First-principles data

| Formula | Symmetry | System | Theory | Remark | Result |
|---|---|---|---|---|---|
| beta-Ga2O3 | C2/m | interstitial Ag | r²SCAN | the spin is unsure; a lower state may be missing | unpaired electron count at charge +3 0.0; unpaired electron count at charge +2 1; unpaired electron count at charge +1 0.0; Ag local moment for q = +2 (PAW sphere) 0.39 Bohr magnetons |
| B3 AlSb | - | Cr interstitial (Crᵢ) | r2SCAN+rVV10 | a lower state may be missing | unpaired electron count at charge +2 4; unpaired electron count at charge +1 5; Cr local moment for q = +2 (PAW sphere) 3.53 Bohr magnetons; Cr local moment for q = +1 (PAW sphere) 3.71 Bohr magnetons |
| bixbyite In₂O₃ | Ia-3 | Cl interstitial (Clᵢ) | r²SCAN | the spin is unsure; a lower state may be missing | unpaired electron count at charge +3 0.0; unpaired electron count at charge +1 0.0; unpaired electron count at charge 0 1; unpaired electron count at charge -1 0.0; Cl local moment for q = 0 (PAW sphere) 0.21 Bohr magnetons |
| tetragonal ZrO₂ | P4₂/nmc | Na interstitial (Naᵢ) | r²SCAN | a lower state may be missing | unpaired electron count at charge +1 0.0; unpaired electron count at charge 0 1 |
| 2H-MoTe₂ | P6₃/mmc | Mo-site In (In_Mo) | r2SCAN+rVV10 | the spin is unsure | unpaired electron count at charge +1 2; unpaired electron count at charge -2 1; In local moment for q = +1 (PAW sphere) -0.01 Bohr magnetons; In local moment for q = -2 (PAW sphere) 0.00 Bohr magnetons |
| cubic ZnTe | - | Cr interstitial (Crᵢ) | r2SCAN+rVV10 | a lower state may be missing | unpaired electron count at charge +2 4; unpaired electron count at charge +1 5; Cr local moment for q = +2 (PAW sphere) 3.51 Bohr magnetons; Cr local moment for q = +1 (PAW sphere) 3.81 Bohr magnetons |
| hexagonal BN | - | B-site Ce (Ce_B) | r2SCAN+rVV10 | the spin is unsure | unpaired electron count at charge +1 0.0; unpaired electron count at charge 0 1; unpaired electron count at charge -1 2; Ce local moment for q = 0 (PAW sphere) 0.92 Bohr magnetons; Ce local moment for q = -1 (PAW sphere) 1.14 Bohr magnetons |
| α-SnO | P4/nmm | Ru on Sn's site | r2SCAN+rVV10 | the spin is unsure | unpaired electron count at charge 0 2; Ru local moment for q = 0 (PAW sphere) 1.62 Bohr magnetons |
| sinoite (Si₂ON₂) | - | Si-site Cr (Cr_Si) | r²SCAN | - | unpaired electron count at charge +2 0.0; unpaired electron count at charge +1 1; unpaired electron count at charge 0 2; unpaired electron count at charge -1 3; unpaired electron count at charge -2 4; unpaired electron count at charge -3 3 |
| C-type Sc₂O₃ | - | O-site F (F_O) | r²SCAN | - | unpaired electron count at charge +1 0.0; unpaired electron count at charge 0 1; unpaired electron count at charge -1 0.0 |
| quartz (SiO₂) | P3₂21 | Si-site Pd (Pd_Si) | r²SCAN | the spin is unsure | unpaired electron count at charge +2 0.0; unpaired electron count at charge 0 2; unpaired electron count at charge -1 1; unpaired electron count at charge -3 1; unpaired electron count at charge -4 0.0; Pd local moment for q = 0 (PAW sphere) 0.94 Bohr magnetons |
| YAG (Y₃Al₅O₁₂) | - | Y-site As (As_Y) | r²SCAN | - | unpaired electron count at charge +2 0.0; unpaired electron count at charge +1 1; unpaired electron count at charge 0 0.0; As local moment for q = +1 (PAW sphere) 0.23 Bohr magnetons |
| zincblende BP | F-43m | B-site Hf (Hf_B) | r²SCAN | - | unpaired electron count at charge +1 0.0; unpaired electron count at charge 0 1; Hf local moment for q = 0 (PAW sphere) 0.14 Bohr magnetons |
| cubic diamond (C) | - | substitutional Mo (Mo_C) | r²SCAN | the spin is unsure | unpaired electron count at charge +2 0.0; unpaired electron count at charge +1 1; unpaired electron count at charge 0 2; unpaired electron count at charge -1 1; Mo local moment for q = +1 (PAW sphere) 0.85 Bohr magnetons; Mo local moment for q = 0 (PAW sphere) 1.64 Bohr magnetons |
| 3R-MoS2 | R3m | Re on Mo's site | r2SCAN+rVV10 | the spin is unsure | unpaired electron count at charge +1 0.0; unpaired electron count at charge 0 1; Re local moment for q = 0 (PAW sphere) 0.35 Bohr magnetons |
| α-AlF₃ | R-3c | Al-site Ni (Ni_Al) | r²SCAN | - | unpaired electron count at charge +1 0.0; unpaired electron count at charge -1 2; Ni local moment for q = -1 (PAW sphere) 1.78 Bohr magnetons |